[HSE06 hybrid DFT] Co3Pd2CuSe8 (space group R3m), neutral Co-on-Se antisite (next to 2 Co, 1 Cu and 1 Pd), 28-atom cell: net spin magnetisation per cell = 2.729 μ_B, largest local magnetic moment (spin contribution) = 2.121 μ_B
[vdW-DF-cx] Rb2MnCl6 (space group Fm-3m), O_Cl, 1 in 24: net spin magnetisation per cell = 11 μ_B, largest local magnetic moment (spin contribution) = 2.858 μ_B
[DFT (PBEsol)] BaRuO4F (space group C2/m), neutral V_F, 28-atom cell (remark: doubtful: the cell isn't fully relaxed): net spin magnetisation per cell = 5 μ_B, largest local magnetic moment (spin contribution) = 0.526 μ_B
[TM] delafossite cuprous aluminate (space group R-3m), Sb_Cu, 1 in 13: net spin magnetisation per cell = 1.999 μ_B, largest local magnetic moment (spin contribution) = 0.323 μ_B
[r2SCAN meta-GGA] Y3ScO6 (space group R-3), Zn_Sc (site 1 of 2), 1 in 4: net spin magnetisation per cell = 1 μ_B, largest local magnetic moment (spin contribution) = 0.132 μ_B
[r2SCAN meta-GGA] Ga2MnWO8 (space group Cmmm), Hg_Ga, 1 in 8 (remark: doubtful): net spin magnetisation per cell = 11 μ_B
[HSE06 hybrid DFT] Ba4SeTe3 (space group Pmmm), P_Te (site 2 of 2), 1 in 12: net spin magnetisation per cell = 1 μ_B, largest local magnetic moment (spin contribution) = 0.308 μ_B
[DFT (PBEsol)] Cs2ScTlI6 (space group R-3), Se_I, 1 in 18: net spin magnetisation per cell = 1 μ_B, largest local magnetic moment (spin contribution) = 0.293 μ_B
[SOGGA] Hg2NiTeO6 (space group R-3), Cd substituting for Hg, 1 in 8 (remark: not the ground state): net spin magnetisation per cell = 8.03 μ_B, largest local magnetic moment (spin contribution) = 1.563 μ_B
[optPBE-vdW] zinc metasilicate ilmenite, As_Si, 1 in 8: net spin magnetisation per cell = 0.925 μ_B, largest local magnetic moment (spin contribution) = 0.212 μ_B
[SCAN+rVV10] CdHgZn6Se8 (space group P-42m), Sb substituting for Zn (site 1 of 3), 16.7% Sb: net spin magnetisation per cell = 0.960 μ_B, largest local magnetic moment (spin contribution) = 0.208 μ_B
[r²SCAN+D4] Li2CuO2 (lithium cuprate) (space group C2/m), N_O, 1 in 12: net spin magnetisation per cell = 5 μ_B, largest local magnetic moment (spin contribution) = 0.641 μ_B
[DFT (PBEsol)] Rb2Mn3S4 (space group C2/m), neutral Mn interstitial, 36-atom cell (remark: not the ground state): net spin magnetisation per cell = 61 μ_B, largest local magnetic moment (spin contribution) = 4.193 μ_B
[r²SCAN+rVV10] MgZn7O8 (space group Cm), neutral V_Zn (site 5 of 7), 32-atom cell (remark: doubtful: the moment doesn't fit the electron count, so bands are partly filled on this k-mesh): net spin magnetisation per cell = 1.75 μ_B, largest local magnetic moment (spin contribution) = 0.416 μ_B
[r2SCAN meta-GGA] CoNiCu2 (space group P3m1), neutral V_Ni, 36-atom cell (remark: doubtful): net spin magnetisation per cell = 21.97 μ_B
[DFT (PBEsol)] Ca2SbAt (space group R-3m), neutral V_At, 28-atom cell: net spin magnetisation per cell = 1.001 μ_B, largest local magnetic moment (spin contribution) = 0.016 μ_B
[r2SCAN meta-GGA] LiTaF6 (space group R-3), Zn substituting for Li, 1 in 4: net spin magnetisation per cell = 1 μ_B, largest local magnetic moment (spin contribution) = 0.267 μ_B
[vdW-DF-cx] K2NiPbN6O12 (space group Fm-3), neutral O vacancy, 44-atom cell: net spin magnetisation per cell = 4 μ_B, largest local magnetic moment (spin contribution) = 1.342 μ_B
[WC] Ba2RuInO6 (space group Fm-3m), Cl_O, 1 in 18 (remark: not the ground state): net spin magnetisation per cell = 8 μ_B, largest local magnetic moment (spin contribution) = 1.773 μ_B
[DFT (PBEsol)] La3BiO3 (space group C2/m), Hf_La (site 1 of 3), 1 in 18: net spin magnetisation per cell = 1 μ_B, largest local magnetic moment (spin contribution) = 0.038 μ_B
[PBEsol+SOC] mullite-type Bi2Al4O9, Cr_Al (4-fold site), 1 in 8: net spin magnetisation per cell = 2.982 μ_B, largest local magnetic moment (spin contribution) = 2.593 μ_B, largest orbital moment magnitude on any atom = 0.068 μ_B
[HSE06 hybrid DFT] MgCd2Se3 (space group Imm2), neutral Cd vacancy, 30-atom cell (remark: doubtful): net spin magnetisation per cell = 2 μ_B
[DFT-LDA] Mg2GaHg5Te8 (space group P1), close pair (remark: doubtful): net spin magnetisation per cell = 0.001 μ_B
[r2SCAN meta-GGA] Na2BeGeSe4 (space group I-4), neutral Se_Na (site 2 of 2), 32-atom cell (remark: doubtful): net spin magnetisation per cell = 1 μ_B, largest local magnetic moment (spin contribution) = 0.428 μ_B
[HSE12] L12 Fe3Ga (space group Pm-3m), Hg substituting for Ga, 25% Hg: net spin magnetisation per cell = 35.88 μ_B, largest local magnetic moment (spin contribution) = 3.213 μ_B
[PBEsol+SOC] Ag2TeI4 (space group I4/m), P_Te, 1 in 4: net spin magnetisation per cell = 0.992 μ_B, largest local magnetic moment (spin contribution) = 0.345 μ_B, largest orbital moment magnitude on any atom = 0.001 μ_B
[r²SCAN+rVV10] Sr3Bi2 (tristrontium dibismuthide) (space group R-3c), neutral V_Bi, 30-atom cell: net spin magnetisation per cell = 1 μ_B, largest local magnetic moment (spin contribution) = 0.050 μ_B
[TASK] LaVO4 (lanthanum vanadate) (space group P21/c), Gd_V, 1 in 4: net spin magnetisation per cell = 5 μ_B, largest local magnetic moment (spin contribution) = 6.628 μ_B
[optB86b-vdW] Sb4O5Cl2 (space group P21/c), Te_Cl, 1 in 8: net spin magnetisation per cell = 1.001 μ_B, largest local magnetic moment (spin contribution) = 0.284 μ_B
[r2SCAN meta-GGA] BaSrTa2O7 (space group Immm), N_O (site 4 of 5), 1 in 28: net spin magnetisation per cell = 1 μ_B, largest local magnetic moment (spin contribution) = 0.650 μ_B
[TASK] Ba4CeMn3O12 (space group R-3m), P substituting for O (6-fold site), 1 in 36 (remark: not the ground state): net spin magnetisation per cell = 27.98 μ_B, largest local magnetic moment (spin contribution) = 3.072 μ_B
[r2SCAN meta-GGA] Y6ScAlN8 (space group R-3m), neutral Al_N (site 2 of 4), 48-atom cell (remark: doubtful: the moment doesn't fit the electron count, so bands are partly filled on this k-mesh): net spin magnetisation per cell = 0.743 μ_B, largest local magnetic moment (spin contribution) = 0.183 μ_B